First-principles data

Q: What does r²SCAN-D4/SMD//B3LYP-D4 give for two-HF cleavage of the Si–C bond of Si(OH)F₂–CH₂SiH₃ in aqueous solution, a cluster model of either SiC or SiCO (associative mechanism, 3 additional explicit waters, preformed etchant complex at 1 mol/L) (remark: this method missed its lab check; B3LYP-D4 and ωB97M-V disagree, so the saddle may be misplaced)?
A: The Gibbs free energy of activation ΔG‡ at 25 °C for the greatest climb from the reactants or any previously reached minimum is 120.6 kJ/mol and the per-bond log10 TST rate (rate in s⁻¹) for 1 M preassociated etchant at T = 25 °C is -8.3.

Task: estimate the HSE06 on r²SCAN geometries result for an O atom (bonded to 4 Zn; 3.43 Å from the defect) at interstitial H (charge +1; as a hydroxyl; nearest metals Ga at 2.5 Å, Zn at 2.6 Å, Zn at 2.7 Å, Ga at 2.8 Å and Zn at 3.0 Å) in amorphous gallium zinc oxide with an atomic Ga:Zn ratio of 1:2 (remark: such values missed their lab check; a learned potential made the glass; includes a lasting rearrangement of the glass).
Answer: oxygen-17 quadrupolar coupling C_Q -1.13 MHz

Task: estimate the PBEsol result for the band of the bend of OH bonded to Hf and Si (the higher in wavenumber of 2 such; one mode per cell) at the reacting site before the step (O)2HfCl2* + H2O → (O)2HfCl(OH)* + HCl (earlier: HfCl4 binds at O-H and loses Cl as HCl, then the grafted group loses Cl as HCl to another O-H) on amorphous SiO2 with 4.1 OH per nm² (1.5 nm² cell) (remark: not checked against measurements; one small patch, and a learned potential made the glass).
Answer: IR intensity per cell from the dynamic dipole normal to the surface 20 km/mol

Q: What does r²SCAN+rVV10 give for Cl-covered GaN(10-10) at a coverage of 12.2 Cl atoms/nm², starting from the clean surface (surface unit cell of 0.99 nm²) (remark: a rebuilt layer, which a real surface needn't reach)?
A: The mean atoms-in-molecules (AIM) charge by Bader partitioning for added Cl with Ga coordination number 2 is -0.56 e and the average Cl–Ga bond length of added Cl bonded to 2 Ga is 2.296 Å.

Task: estimate the RPBE at r²SCAN's lattice result for the Mg_Si-Si_C complex in 4H-silicon carbide (4H polytype, charge -1, C3v symmetry, local vibrational mode: the highest of 4, mostly of atoms other than the defect's Mg, 2-fold degenerate) (remark: may lie within the host's longitudinal optical band).
Answer: wave number within the harmonic approximation 959 cm^-1

Task: estimate the DD-PBE0 on HSE06 geometries result for the P_Ge-Sb_Si complex in zinc blende SiGe (an ordered alloy, charge +1, spin 1/2, about C3v symmetry, nucleus: Si with 4 Ge at 2.40 Å, 5.83 Å from the atom with the most spin, mean of 3 alike) (remark: the isotropic part lacks core polarization).
Answer: A_iso(²⁹Si) -24.8 MHz and ²⁹Si anisotropic hyperfine parameter b (with A∥ = a + 2b) -1.08 MHz

Q: What does optB88-vdW//rev-vdW-DF2 give for the reaction MoCp(CO)2(NO)* → MoCp(CO)2* + NO* on Mo(321) precovered with 10.8 O per nm² (1.67 nm² surface supercell) (remark: the same calculation in rev-vdW-DF2 missed its lab check on clean surfaces' barriers; the clean surface's value is doubtful)?
A: The coverage-induced shift of the transition-state energy from its clean-surface value, both relative to the gas phase is 3.24 eV.

Task: estimate the r2SCAN result for diffusion of the pair of substitutional Ru and a vacancy on Rh sites along the Σ5 (310)[001] symmetric tilt grain boundary in CsCl-type RhAl (remark: not checked against measurements).
Answer: migration barrier Em, [001] direction 2.57 eV, migration barrier Em, [1-30] direction 4.77 eV, lowest-direction migration energy relative to bulk -1.69 eV and migration barrier in the easiest direction minus the bulk's, plus the segregation energy -1.86 eV

Q: What does PBEsol on r²SCAN geometries give for platinum diffusion by exchange with a vacancy in molybdenum mononitride (MoN) [Pnma] (on the Mo site, paired with a V_Mo, axes b < c < a, rich limits from the pure elements or spontaneous vacancy formation, competing phases ignored) (remark: the same calculation in r2SCAN missed its lab check; the perfect host can distort, which makes this less sure; a structure wasn't relaxed in its final electronic state; diffusion in real samples may be far faster)?
A: The Q with thermal equilibrium vacancies (Mo-rich limit) is 3.50 eV and the Q with thermal equilibrium vacancies (N-rich limit) is 2.43 eV.

Q: What does DD-RSH-CAM give for a Mo_C center in silicon carbodiimide nitride (Si₂CN₄) [Aea2]?
A: The ZPL energy for electron capture by the +1 charge state is 4.23 eV, the lattice relaxation energy for electron capture by the +1 charge state is 1.84 eV, the average vibrational quantum for electron capture by a centre of charge +1 is 77 meV, the classical energy barrier to non-radiative electron capture by the defect in charge state +1 is 0.78 eV, the Eem (radiative e⁻ capture, initial charge +1) is 2.39 eV and the luminescence band width at room temperature for capture of an electron by the defect with charge +1 is 0.93 eV.

Task: estimate the RPBE result for Si substituting for Ti at the coincidence interface of C54 TiSi₂(001) with N-terminated wurtzite AlN(000-1) (0.79 nm² per antisite atom, 4:9 coincidence of surface unit cells, 0.1° in-plane rotation, strain in AlN of 2.5% and 1.9%, a-axis shortest and c-axis longest) (remark: the same calculation in r2SCAN missed its lab check; an idealized interface, with no sites tried inside the AlN; the fracture surfaces are metastable; may depend strongly on the coverage; the conductor would break within itself first).
Answer: negative of the Rice–Wang embrittling potency for an antisite atom on the TiSi₂ fracture surface -1.38 eV

Task: estimate the HSE06 on r²SCAN+rVV10 geometries result for a bilayer of H-MoSeTe (Te-Mo-Se from the bottom) on H-MoSeTe (Se-Mo-Te from the bottom) in AbA BcB stacking (sites labeled bottom to top, uppercase for anions and lowercase for cations) (remark: not checked against measurements).
Answer: K-point splitting of the top two valence bands 40 meV and ΔV (electrostatic potential averaged over atomic sites, top layer − bottom layer) -27.1 mV

Task: estimate the DD-PBE0 on HSE06 geometries result for the N_P-Hᵢ complex in 3C-gallium phosphide (charge 0, spin 1/2, about C3v symmetry, nucleus: Ga with 1 H at 2.12 Å and 3 P at 2.33 Å, with the most spin).
Answer: net spin within the atom's Voronoi cell 0.296 electrons

Task: estimate the optB88-vdW//rev-vdW-DF2 result for the reaction CO* → C* + O* on Al/Co-terminated CoAl(110) precovered with 6.6 O per nm² (0.91 nm² surface supercell) (remark: not checked against measurements; the program warned about an electronic state).
Answer: reaction energy with each species adsorbed separately -0.04 eV

Q: What does DD-r²SCAN give for a N_O center in B1 magnesium oxide (μ_tot(q = +3) = 0 μB, μ_tot(q = +2) = 1 μB) (remark: it has rearranged away from the named sites; one charge is never the lowest (negative U))?
A: The ΔQ (+3/+2) is 5.09 amu^½ Å and the largest shift in atomic position between the relaxed +3 and +2 charge states is 0.85 Å.

Q: What does r2SCAN give for Ni on Al's site in InAl3P4 [P-43m] (an ordered alloy) (remark: this charge state isn't settled)?
A: The dNN(Ni–P) at q = +1 is 2.22 Å and the off-center distance of the Ni dopant, charge state +1 is 0.08 Å.